Task: estimate the r²SCAN result for TbMo₆As₂S₆ (R3̄, rhombohedral).
Answer: shear modulus 37 GPa and Young's modulus E 97 GPa

Task: estimate the r²SCAN result for the calcium indium nitride CaIn₂N₂ (P6₃/mmc, hexagonal).
Answer: shear modulus 69 GPa and Young's modulus E 170 GPa